With r2SCAN, we obtain for oxygen hopping between interstitial positions in Ta<sub>4</sub>N<sub>5</sub> in I4/m (highest saddle point for 3D diffusion, O coordinated by 3 Ta and 4 N, host N displaced from lattice sites) (remark: rough, from a coarse k-mesh) a relaxation volume of 15.9 Å³.

Calculations on S on Si's site near the interface of pseudomorphic Si0.75Ge0.25 on Si(001) (2.1 Å into the Si<sub>0.75</sub>Ge<sub>0.25</sub> from interface 1, site bonded to 4 Si) with HSE06 (remark: one site in one model) yield a net spin moment (charge state +1) of 1 μB, a length of the S atom's shortest bond, to Si (charge state +1) of 2.314 Å, an intrinsic atomic orbital (IAO) charge of the S atom (charge state +1) of -0.15 e and a largest Hirshfeld spin of one atom, on Si (charge state +1) of 0.39 μB.

With RPBE on r²SCAN geometries, we obtain for hafnium diffusing by the vacancy mechanism in Ni<sub>2</sub>Al<sub>3</sub> in P-3m1 (Al-site substitutional–vacancy pair, vacancy also on the Al site) (remark: not checked against measurements; an upper bound; activation energies built on it missed their lab check) a migration barrier (within the (001) plane) of 1.13 eV, a upper bound on the migration barrier (in all three dimensions) of 1.43 eV and a top of the highest hop in which the guest moves (above the lowest guest-vacancy pair) of 0.52 eV.

With r2SCAN, we obtain for wurtzite-type AlN with calcium substituted on 8.33% and titanium on 8.33% of the cation sites ((0001) film with ε<sub>xx</sub> = ε<sub>yy</sub> = -3% in the film plane, one Al<sub>40</sub>Ca<sub>4</sub>Ti<sub>4</sub>N<sub>48</sub> SQS supercell, all dipoles reversed together via the layered hexagonal structure) (remark: not checked against measurements) a switching barrier of 612.2 meV per formula unit, an energy of the reversed state relative to the start, with the dopants left in place of 13.9 meV per formula unit and a spontaneous polarization (half the charge switched along c) of 141.4 μC/cm².